{"formula": "a free-standing (100) film of 6 cation layers cut from polar orthorhombic (Pca21) Hf0.5Zr0.5O2", "case": "polar axis c, Hf and Zr in alternate planes, 1×2 cell, bare, doped with 1 Mg for Hf and 1 O vacancy per 51 Å² cell, dopants in the second cation layer at the face with the lower vacuum level before doping", "xc": "r2SCAN+rVV10", "remark": "not checked against measurements", "Mg solution energy with rocksalt MgO as source and monoclinic HfO2 as sink [eV per Mg]": 0.992, "doping-induced change in the vacuum-level step (face with the higher undoped vacuum level minus face with the lower) [eV]": -0.25}